[DFT (r2SCAN)] am-InGaZnO4, O atom (bonded to 1 In and 2 Zn; 3.00 Å from the defect) at interstitial H (charge +1; as a hydroxyl; nearest metals Zn at 2.5 Å, Ga at 2.5 Å, In at 2.6 Å, In at 3.4 Å and In at 3.4 Å) (remark: not checked against measurements; a learned potential made the glass; without the cell's charged background, about 0.2 eV higher per unit of positive charge; with the core hole its sign may differ): initial-state oxygen 1s core-electron binding energy minus its mean value in the film without defects = -0.59 eV, initial-state O 1s core-level binding energy shift relative to the same atom in the defect-free structure = 0.15 eV